Formula & Symmetry & Case & Method & Remark & Result & measured \\
\hline
A15 Ti₃Au & - & ε_biax = -1% in the (001) plane & DFT (r2SCAN) & - & theoretical density 8.709 g cm⁻³; mean nearest-neighbour (NN) spacing 2.599 Å; shortest Ti–X distance (X in the first shell) 2.509 Å; longest Ti bond length in the first coordination shell 3.122 Å; out-of-plane strain normal to (001) 0.664 % & - \\
delta-TiH₂ & Fm3̄m & - & DFT (r2SCAN) & - & lowest optical-branch frequency at the BZ center (negative for an imaginary mode) 1113 1/cm & - \\
GaN & P-6m2 & - & GW (G₀W₀@PBE) & - & calculated E_g (direct) 2.536 eV & GaN (wurtzite, P63mc): band gap 3.44 eV (300 K) \\
MoSiC₂ & R3m & - & PW91 & - & mean atomic volume 11.7 Å³/atom & - \\
HgZnSTe & R3m & - & DFT (PBE) & - & E_f -0.30 eV per atom & - \\
TaMo3S6Se2 & Pm & - & optB88-vdW & doubtful & DOS near E_F (about ±0.4 eV) 0.251 states/eV per atom & - \\
Sn2S3Se & - & sheet & DFT (PBEsol) & - & mean nearest-neighbour (NN) spacing 2.592 Å; thickness excluding van der Waals radii 3.095 Å; a 3.685 Å; unit cell dimension b 6.378 Å; Sn-site bond length averaged over the 6 nearest neighbours 2.605 Å & - \\
MgGeSi₂N₄ & I4̄ & at 4 GPa & SevenNet-0 (machine-learned potential) & doubtful: it relaxed to a cell whose proportions differ from the given one's by over 8% & mean atomic volume 11.2 Å³/atom & - \\
WMoS₂Se₂ & P6̄m2 & - & DFT (PBE) & doubtful: it includes the strain energy of another functional's geometry & E_f -0.73 eV per atom & - \\
InGa₃Se₃S & P3m1 & - & PBE+D3 & - & calculated E_g (direct) 0.716 eV & - \\
HfNb₃O₈ & Cmmm & uniaxially strained by +1.6% along [100] & MACE-MPA-0 (machine-learned potential) & - & energy relative to the unstrained structure 2.885 meV/atom; uniaxial stress (tension positive) 4.676 GPa & - \\
WMoO6 & Pmc21 & -0.5% uniaxial strain along [010] & rVV10 & - & mean atomic volume 12.8 Å³/atom & - \\
AgCNS & P6₃mc & - & PBEsol0 & - & calculated E_g (direct) 3.690 eV & - \\
Ga₂NP & P3m1 & uniaxially strained by -1.2% along [0001] & PET-MAD-S 1.6 (machine-learned potential) & - & mean atomic volume 15.5 Å³/atom & - \\
Li₄AgCl₅ & Immm & - & PET-OMat-S (machine-learned potential) & - & mean atomic volume 18.3 Å³/atom & - \\
Mo₃S₄Se₂ & P3m1 & - & DFT-LDA & - & mean atomic volume 17.5 Å³/atom & - \\